DFT results

intermetallic WPd4Ag in Pmmm
functional: r2SCAN
ΔHf: -0.1 eV atom⁻¹

Mn2Se2S in R-3m
functional: r2SCAN+rVV10
ΔHf: -0.8 eV atom⁻¹